{"formula": "FrCuCl2", "sg": "Cmcm", "xc": "r2SCAN+rVV10", "heat of formation [eV per atom]": -1.45}
{"formula": "C4H11Br2N", "sg": "Pnma", "xc": "r2SCAN+rVV10", "heat of formation [eV per atom]": -0.20}
{"formula": "titanium molybdenum carbide Ti2Mo2C3", "sg": "C2/m", "xc": "DFT (r2SCAN)", "heat of formation [eV per atom]": -0.53}
{"formula": "ZrPTe", "sg": "Immm", "xc": "DFT (r2SCAN)", "heat of formation [eV per atom]": -1.06}
{"formula": "C7H7Cl5Ru", "sg": "P-1", "xc": "r2SCAN+rVV10", "heat of formation [eV per atom]": -0.21}
{"formula": "C19H15N3O2", "sg": "P-1", "xc": "r2SCAN+rVV10", "heat of formation [eV per atom]": -0.08}
{"formula": "indium tin molybdenum oxide In2SnMoO8", "sg": "Cmmm", "xc": "DFT (r2SCAN)", "heat of formation [eV per atom]": -1.86}
{"formula": "lead thorium fluoride PbThF6", "sg": "P2/c", "xc": "r2SCAN+rVV10", "heat of formation [eV per atom]": -3.76}